free-standing (001) slab of monoclinic (P21/c) ZrO2 with 6 cation layers, unpassivated slab, 2×1 in-plane supercell, 1 Y in place of Zr and 1 H interstitial per 54 Å², dopants in the outermost cation plane by one-shot HSE06 on r2SCAN+rVV10 orbitals and geometries (remark: not checked against measurements) -> energy of solution with bixbyite Y2O3 and H2O as reactants and monoclinic ZrO2 as product -1.331 eV per Y
gaseous H3PO4, name: phosphoric acid by G0W0@ωB97X-D3(BJ)//ωB97X-D3(BJ) -> binding energy of occupied level 1, counted from the highest, with levels of like energy grouped 11.7 eV, binding energy of occupied level 2, counted from the highest, with levels of like energy grouped 13.2 eV, binding energy of occupied level 3, counted from the highest, with levels of like energy grouped 13.8 eV, binding energy of occupied level 4, counted from the highest, with levels of like energy grouped 14.3 eV, binding energy of occupied level 5, counted from the highest, with levels of like energy grouped 15.8 eV, binding energy of occupied level 6, counted from the highest, with levels of like energy grouped 16.9 eV
CuAu-I ordered In0.5Ga0.5As, Tc incorporated on the Ga sublattice, (001) layers occupied alternately by In and Ga (in practice a mostly random solid solution), charge q = 0 by DFT (r2SCAN) (remark: such values missed their lab check, which had only other elements; one k-point can split like atoms by about 0.3 eV) -> ΔEB(Ga 2p) relative to the perfect crystal (initial state, mean of 4 atoms 4.1 Å from the defect centre) -0.06 eV, ΔEB(In 3d) relative to the perfect crystal (initial state, mean of 7 atoms 4.2 Å from the defect centre) -0.04 eV
4H-silicon carbide, C–P complex (C(Si)–P(Si)), 4H polytype, charge 0, spin 1/2, on the quasi-cubic site of Si and the quasi-cubic site of Si, about C1 symmetry, nucleus: Si with 4 C at 1.88 to 1.90 Å, 2.67 Å from the atom with the most spin by hybrid DFT (HSE06) (remark: this charge is never the stable one; the isotropic part lacks core polarization) -> isotropic hyperfine constant a(²⁹Si) -51.5 MHz, ²⁹Si anisotropic hyperfine parameter b (with A∥ = a + 2b) -3.14 MHz
ZnF2(110) surface, reaction Zn* + 2 F* + 2 Hdmae(g) → Zn vacancy + Zn(dmae)2(g) + 2 HF(g) (dmae = 2-dimethylaminoethoxide) at a top Zn atom (originally bonded to 5 F), periodic surface cell, 1.65 nm² in area by r2SCAN+rVV10 (remark: this method missed its lab check on which materials etch) -> energy of the overall reaction per atom removed 3.59 eV
Cu substituting for Co at the Σ3 (112)[1-10] symmetric tilt grain boundary in fluorite CoSi2, substituting for Co 3.2 Å from the boundary plane, one solute atom per 1.04 nm² by DFT (r2SCAN) (remark: not checked against measurements) -> energy change on moving the solute from a substitutional site in bulk CoSi2 to the segregation site 0.23 eV
a bilayer of PtSSe (Se-Pt-S from the bottom) on GaS in AbbA CaB stacking, sites lettered from the bottom, anions in capitals, strained to a common lattice by HSE06 on r2SCAN+rVV10 geometries (remark: not checked against measurements) -> computed band gap Eg 2.3 eV
α-quartz silica in P3221, Ag incorporated on the Si sublattice, overall spin moment 0 μB when the defect charge is -1, 1 μB when it is -2 by HISS (remark: a lower electronic state was found; one vibration describes it poorly; such values missed their lab check) -> SHR in charge state -1, from the geometry of charge state -2 73, accepting-mode phonon energy ħΩ for charge state -1, along the -1/-2 configuration coordinate 15 meV, SHR in charge state -2, from the geometry of charge state -1 88, accepting-mode phonon energy ħΩ for charge state -2, along the -1/-2 configuration coordinate 17 meV, emission bandwidth at 0 K for electron capture by a center of charge -1 0.50 eV, luminescence band width at 0 K for capture of a hole by the defect with charge -2 0.51 eV
Al(C2H5)2(EtCp) adsorbed on Al-terminated Ni2Al3(10-11) by rev-vdW-DF2 (remark: an adsorbate's ring lies on the surface, and has nearly left its metal) -> shortest Al(adsorbate)–Al(surface) bond length 2.67 Å, nearest-neighbour C_ads–Al_surf distance 2.07 Å, largest Al-C bond length inside the adsorbate 2.38 Å, d_max(C-C) within the adsorbate 1.57 Å
amorphous In-Ga-Zn oxide (In:Ga:Zn = 3:1:1), Ga atom (bonded to 5 O; 3.81 Å from the defect) at an O vacancy with one H 2.2 Å away (charge -1; as H on metal; the missing O was bonded to 4 In; the metals nearest to the vacant site are In at 1.8 Å, In at 2.0 Å, In at 2.4 Å, In at 2.6 Å and In at 3.7 Å) by LAK on r2SCAN geometries (remark: such values missed their lab check; a learned potential made the glass; it may ionize in a larger cell; metals trap two of the electrons, and in HSE06 such forms are almost never as stable as charge +1) -> ⁷¹Ga QCC (C_Q) -16.4 MHz
pre-reactive complex for the protonolysis reaction Si(OCH3)2(OH)2 + H2O → Si(OCH3)(OH)3 + CH3OH in the gas phase, S = 0 by r2SCAN-D4//ωB97X-D3(BJ) (remark: not checked against measurements) -> H(298 K) − ΣH(free reactants, 298 K) -33.3 kJ mol⁻¹
silicon-I, B–Pt complex (B(Si)–Pt(Si)), overall spin moment 1 μB when the defect charge is 0, 0 μB when it is -1 by HISS (remark: such values missed their lab check) -> vertical emission energy for radiative electron capture at charge state 0 0.41 eV, vertical photoionisation energy for electron release from charge state -1 0.63 eV, vertical emission energy for radiative capture of a hole by the defect in charge state -1 0.79 eV, optical ionization energy (vertical) for hole detrapping from charge 0 1.01 eV